| formula | case | functional | remark | transition-state energy relative to that on the clean surface, both referenced to the gas phase [eV] |
|---|---|---|---|---|
| HCOOH* dissociation into HCOO* + H* on the Ru(10$\bar{1}$5) surface at an acac coverage of 1.8 nm⁻² | 1.69 nm² cell, acac: acetylacetonate | r²SCAN+rVV10//rev-vdW-DF2 | the same calculation in rev-vdW-DF2 missed its lab check on clean surfaces' barriers; the barrier may be far too high, as the path may not begin at the reactant's lowest pose; the clean surface's value is doubtful; the clean surface's cell may differ in width | -0.35 |